DFT results

## amorphous InGaZnO4 with a low mass density of 5.24 g cm⁻³, In atom (neighbours O at 2.10, 2.15, 2.18, 2.26 and 2.30 Å; H at 1.86 Å; nearest metal Ga at 3.00 Å; 1.86 Å from the defect) at interstitial H (charge -1; as H on metal; nearest metals In at 1.9 Å, In at 2.1 Å, Ga at 3.1 Å, Ga at 3.1 Å and Zn at 3.4 Å)
r2SCAN meta-GGA results
remark: not checked against measurements; a learned potential made the glass; usually not the lowest form at this charge; without the cell's charged background, about 0.2 eV higher per unit of positive charge; with the core hole its sign may differ
ΔE_B(In 1s, initial state) with respect to the pristine-film In average: -0.50 eV
initial-state In 1s core-level shift (CLS) from the same atom's binding energy in the pristine structure: -0.60 eV